Calculated properties

## Ru (0001), bare, reaction C4H7O* + H2 → butanal + H* at a full inhibitor layer of butanal (bound by butanal → C4H7O* + ½ H2; 3.8 per nm²), cell footprint 1.57 nm²
r²SCAN+rVV10 results
remark: this method missed its lab check on layers' densities and losses; includes a rearrangement of the surface; the adsorbed molecule has a nearly broken bond
activation energy Ea referenced to the adsorbed state: 0.04 eV

## H/Si(110), reaction SnH4(g) + H* → SnH3* + H2(g) (exchange with a surface group; the molecule's Sn atom gives one of its own H atoms to the leaving group, and takes the surface's) at a surface Si atom, cell cross-section 1.25 nm² parallel to the surface
HSE06-D3(BJ)//r²SCAN+rVV10 results
remark: not checked against measurements
Ea (relative to the adsorbed state): 2.08 eV
transition-state energy relative to the separated reactants: 1.82 eV
reverse barrier from the adsorbed products: 2.43 eV
energetic span of the reaction path, desorption included (largest rise from any state to a later one): 2.08 eV

## normal-density amorphous SiO2 generated by bond switching, reaction Si-O + NH3 → Si-NH2 + H-O of one molecule with one Si-O bond, one representative site, d(Si–O) = 1.61 Å, ∠Si–O–Si = 146°, attacked Si bound to 4 O, leaving O to 2 Si
rev-vdW-DF2 on r²SCAN+rVV10 geometries results
remark: barely checked against measurements; the glass is a bond-switching model; other bonds change too; probably about 0.2 eV too low, to judge by coupled cluster on molecules; includes the molecule's move from another atom, where it may react more easily
reaction barrier measured from the molecule's most stable state beside the bond: 1.83 eV

## H-passivated Si(001)-2×1, except at the reaction site, with a single Ge atom in the closest non-bonded top-layer site of the same type, reaction Cl* + H* → HCl(g) (recombinative desorption) at neighbouring atoms of two dimers in one row (Si-Cl and Si-H), cell cross-section 2.36 nm² parallel to the surface
HSE06-D3(BJ)//r²SCAN+rVV10 with a CCSD(T) cluster correction results
remark: r2SCAN+rVV10 missed its lab check on barriers; a lower path may exist; the saddle may be that of another motion
activation barrier: 3.23 eV
reverse barrier from the adsorbed products: 0.04 eV
energetic span of the reaction path, desorption included (largest rise from any state to a later one): 3.23 eV

## pristine α-Al2O3(0001), etch step *AlF + HF(g) → *AlF-F + H (on 1 O) (HF splitting its H-F bond; once the site has reacted with 1 HF), simulation cell with a 1.37 nm² cross-section parallel to the surface
HSE06-D3(BJ)//r²SCAN+rVV10 results
remark: not checked against measurements; a barrierless path may exist
activation energy Ea, referenced to the adsorbed state: 0.57 eV
transition-state energy relative to the separated reactants: -0.07 eV
energy barrier for the back reaction: 0.27 eV

## (0001) surface of β-Si3N4 terminated by NH2 (6.0 nm⁻²) and NH (6.0 nm⁻²), etch step (*N)2(*NH)Si(SH) + H2O(g) → (*N)2Si(OH)(SH)···*NH2 (H2O adding across the Si-N back bond (to *NH)), computational cell spanning 1.50 nm² in the surface plane
HSE06-D3(BJ)//r²SCAN+rVV10 with a ωB97M-V cluster correction results
remark: r2SCAN+rVV10 missed its lab check on barriers
forward barrier from the adsorbed state: 1.96 eV
transition-state energy relative to the separated reactants: 1.56 eV
energy barrier for the reverse reaction: 0.78 eV

## HfAl2O5 glass, reaction Al-O + NH3 → Al-NH2 + H-O of one molecule with one Al-O bond, at one 1.83 Å bond picked for a low transition state and for a low product, with the attacked Al bonded to 4 O, and the leaving O to 2 Al and 1 Hf at angles of 109° and 132° to the bond
rev-vdW-DF2 on r²SCAN+rVV10 geometries results
remark: barely checked against measurements; a learned potential made the glass; other bonds change too; probably about 0.2 eV too low, to judge by coupled cluster on molecules; the search is unsure in glasses with a metal; includes the molecule's move from another atom, where it may react more easily
reaction barrier measured from the molecule's most stable state beside the bond: 1.09 eV

## chlorinated (-111) facet of m-HfO2 carrying 9.2 Cl per square nanometre, ligand transfer Cl* + Hacac → acac* + HCl, which hands acac to a top Hf atom (originally bonded to 4 O and 3 Cl), simulation cell with a 1.31 nm² cross-section parallel to the surface
HSE06-D3(BJ)//r²SCAN+rVV10 results
remark: r2SCAN+rVV10 missed its lab check on barriers; a higher saddle may lie on the way; a lower path may exist; includes the strain of a crowded layer
activation energy Ea, referenced to the adsorbed state: 1.39 eV
transition-state energy relative to the separated reactants: 0.78 eV
effective barrier including desorption, defined as the largest rise from any state to a later state: 1.39 eV

## TiN(111) slab with NH groups filling all the positions that would continue the N sublattice, reaction N-H* + Hf(NMe2)4 → N-Hf(NMe2)3* + HNMe2 (Hf(NMe2)4 = tetrakis(dimethylamido)hafnium), cell footprint 0.93 nm²
optB88-vdW//r²SCAN+rVV10 results
remark: r2SCAN+rVV10 missed its lab check on barriers; crowded by its periodic images
activation energy Ea referenced to the adsorbed state: 0.82 eV
transition-state energy relative to the separated reactants: -0.29 eV

## bare C54-TiSi2(001), reaction aniline → C6H6N* + H* (by C-H scission), 1.57 nm² cell
rev-vdW-DF2//r²SCAN+rVV10 results
remark: r2SCAN+rVV10 missed its lab check on barriers; includes a rearrangement of the surface; the slab has a lower form
activation energy Ea referenced to the adsorbed state: 1.17 eV

## otherwise clean Si(001)-2×1 with one P atom in the nearest like top site not bonded to the site, reaction H* + H* → H2(g) (recombinative desorption) at neighbouring atoms of two dimers in one row (Si-H and Si-H), cell cross-section 2.36 nm² parallel to the surface
r²SCAN+rVV10 results
remark: this method missed its lab check on barriers; a bare dimer is flat rather than buckled in some state
activation barrier: 2.28 eV
reverse barrier from the adsorbed products: 0.15 eV

## otherwise H-terminated Ge(110), reaction SiH3CH3(g) → SiH3* + CH3* (dissociative adsorption) at two bonded surface atoms (bare Ge and bare Ge), cell cross-section 1.36 nm² parallel to the surface
HSE06-D3(BJ)//r²SCAN+rVV10 with a CCSD(T) cluster correction results
remark: r2SCAN+rVV10 missed its lab check on barriers
Ea (relative to the adsorbed state): 1.73 eV
transition-state energy relative to the separated reactants: 1.29 eV
activation energy for the back reaction: 2.97 eV
overall kinetic barrier (largest cumulative energy climb between any state and a later one): 1.73 eV

## bare W(110) facet, reaction RuCp2 → Ru(C5H5)* + C5H5* (dissociative adsorption), cell cross-section 1.13 nm² parallel to the surface
r²SCAN+rVV10 results
remark: this method missed its lab check on barriers; a lower path may exist; the saddle may be that of another motion
Ea (relative to the adsorbed state): 0.93 eV
transition-state energy relative to the separated reactants: -0.28 eV
activation energy for the back reaction: 4.74 eV
overall kinetic barrier (largest cumulative energy climb between any state and a later one): 0.93 eV

## amorphous TiO2 with 4.1 OH per nm², reaction MoO2(acac)2 → MoO2(acac)* + acac* (MoO2(acac)2 = bis(acetylacetonato)dioxomolybdenum), 1.46 nm² cell
HSE06-D3(BJ)//r²SCAN+rVV10 results
remark: r2SCAN+rVV10 missed its lab check on barriers; a higher saddle may lie on the way; a lower, reacted state exists; an unconfirmed saddle; one patch of a glass that a learned potential made
activation energy Ea referenced to the adsorbed state: 0.78 eV

## stepped (000-1) surface of 4H-SiC (bilayer step height), all other surface sites capped by H, reaction C2H2(g) → C2H2* (addition to dangling bonds; one C atom bonds to the bare site) at a bare Si atom at a step's edge, next to an H-covered Si atom, in-plane cell area 2.62 nm²
ωB97M-V//r²SCAN+rVV10 with a CCSD(T) cluster correction results
remark: r2SCAN+rVV10 missed its lab check on barriers; a lower path may exist
Ea (relative to the adsorbed state): 0.21 eV
transition-state energy relative to the separated reactants: -0.05 eV
activation energy for the back reaction: 1.09 eV
overall kinetic barrier (largest cumulative energy climb between any state and a later one): 0.21 eV

## AlN(0001) with θ(NH2) = 0.75 and θ(NH3) = 0.25 per top-layer Al atom, reaction N-H* + HfCp2Me2 → N-Hf(C5H5)Me2* + CpH (HfCp2Me2 = bis(cyclopentadienyl)dimethylhafnium), cell footprint 1.00 nm²
optB88-vdW//r²SCAN+rVV10 results
remark: r2SCAN+rVV10 missed its lab check on barriers; crowded by its periodic images; the polar slab has an unscreened field
activation energy Ea referenced to the adsorbed state: 2.45 eV
transition-state energy relative to the separated reactants: 1.63 eV